Simulation summary

Q: What does r2SCAN on HSE06 geometries give for a defect pair of a missing Si atom and the H interstitial in α-quartz O$_2$Si (space group P3$_2$21, No. 154) (charge 0, spin 1/2, about C1 symmetry, nucleus: H with 1 O at 0.96 Å, part of the defect, 2.45 Å from the atom with the most spin)?
A: The A$_{iso}$(¹H) is 0.26 MHz, the ¹H anisotropic hyperfine constant b (A∥ = a + 2b) is 4.78 MHz and the Voronoi atomic spin population ρ is 0.000 electrons.